DFT results

La2Pd4InSb3 (space group P-4m2)
functional: r2SCAN
ε_2 at 0.5 eV excluding the intraband (Drude) term: 59
ε_2 at 0.75 eV excluding the intraband (Drude) term: 35
ε_2 at 1 eV excluding the intraband (Drude) term: 20
ε_2 at 1.25 eV excluding the intraband (Drude) term: 13
ε_2 at 1.5 eV excluding the intraband (Drude) term: 15
ε_2 at 2 eV excluding the intraband (Drude) term: 15

SrAuZn (space group Pnma)
functional: r2SCAN
ε_2 at 0.5 eV excluding the intraband (Drude) term: 67
ε_2 at 0.75 eV excluding the intraband (Drude) term: 42
ε_2 at 1 eV excluding the intraband (Drude) term: 22
ε_2 at 1.25 eV excluding the intraband (Drude) term: 14
ε_2 at 1.5 eV excluding the intraband (Drude) term: 13
ε_2 at 2 eV excluding the intraband (Drude) term: 14

C13H22N2O2 (space group P-1)
functional: r²SCAN+rVV10
density of states effective mass for electrons: 4.9 m_0
conduction-band effective DOS at 300 K: 2.8e+20 cm⁻³
energy difference between the first and second conduction bands: 0.32 eV
hole mass: 7.8 m_0
valence band DOS mass: 11 m_0
effective valence band density of states (300 K): 9.3e+20 cm⁻³

CaCr2(P2O7)2 (space group P1)
functional: r²SCAN+U
second-order elastic constant C24: 1.8 GPa
second-order elastic constant C25: 8.9 GPa
second-order elastic constant C26: 23.3 GPa
second-order elastic constant C34: 19.1 GPa
second-order elastic constant C35: 13.0 GPa
second-order elastic constant C36: -15.1 GPa

Cs4CrS4 (space group P4_2/nmc)
functional: r²SCAN+rVV10
largest sphere-integrated spin magnetic moment: 1.82 Bohr magnetons

Cu2HgI5 (space group P1)
functional: r²SCAN+U+rVV10
DOS at E_F with SOC: 0.48 per eV per atom

Ca2Pd4GaSn3 (space group P-4m2)
functional: r2SCAN
electric field gradient V_zz at Ca: 0.77 ×10²¹ V/m²
Ca-site field-gradient asymmetry parameter: 0.15
abs(C_Q) for Ca: 0.756 MHz
Ca NQR frequency ν_NQR (highest line): 0.162 MHz
electric field gradient V_zz at Ga: -2.69 ×10²¹ V/m²
Ga-site field-gradient asymmetry parameter: 0.00

Y3MgRh4 (space group R-3m)
functional: r2SCAN
nearest-neighbour bond length d(Y–Rh): 2.77 Å
nearest-neighbour bond length d(Mg–Rh): 2.86 Å